{"compound": "single Pt adatom on bare rutile TiO2(110)", "system": "unreacted with the surface", "method": "r2SCAN+rVV10", "remark": "this method missed its lab check; depends on the slab's thickness", "binding energy relative to the free atom (positive = bound) [eV]": 2.57}
{"compound": "monoclinic ZrO2", "space_group": "P21/c", "system": "Mn on Zr's site, charge +1, spin 2, about C1 symmetry, nucleus: Mn with 6 O at 1.83 to 2.05 Å, part of the defect and with the most spin", "method": "DD-PBE0 on HSE06 geometries", "remark": "not checked against measurements", "⁵⁵Mn quadrupole coupling constant C_Q [MHz]": 26.5}
{"compound": "clean W(110) surface", "system": "C atom (in C2H4; bonded to 2 H and C, and to 3 W of the surface) of the adsorbed product of the step Et* → CH2=CH2* + H* (earlier: Et is adsorbed alone), coverage 0.88 per nm²", "method": "RPBE ΔSCF on r2SCAN+rVV10 geometries", "remark": "not checked against measurements; the product may have lower forms", "C 1s binding energy shift with respect to C bound to 3 H and another C in gaseous C2H6 (adsorbate-free surface's work function added) [eV]": -1.37}
{"compound": "oxygen vacancy near the a-Al2O3/a-SiO2 interface", "system": "0.9 Å into the amorphous SiO2 from interface 1, total charge 0, reaction: Si-Si + a free H atom → Si• + H-Si, or a bridge of H", "method": "HSE06", "remark": "one path at one site in one model; not checked against measurements", "E_TS relative to the isolated neutral site and a free H atom [eV]": 0.10, "E_final (ref. neutral site + isolated H atom) [eV]": -0.26}